bcc Mo Σ13 (431)[-111] symmetric tilt grain boundary containing Sc, substituting for Mo 3.5 Å from the boundary plane, one solute atom per 1.01 nm² by r2SCAN (remark: this method missed its lab check) => segregation energy from a substitutional site in bulk Mo (negative if bound) 0.15 eV